{"formula": "clean monoclinic HfO2(001) surface", "case": "surface Hf atom (bonded to 5 O, and to O of the adsorbate; 0.8 Å below the adsorbate-free surface's top heavy atom) beside adsorbed atomic O, coverage 0.95 per nm²", "xc": "r2SCAN ΔSCF on r2SCAN+rVV10 geometries", "remark": "its lab check passed, but had no case like this; the surface is metastable, as it has a lower form; its calibration, in a metal, may not carry over; less sure for a transition metal in a compound", "core-level Hf 4f7/2 binding energy (from the vacuum level of the adsorbate-free surface, calibrated to one measured line) [eV]": 22.24}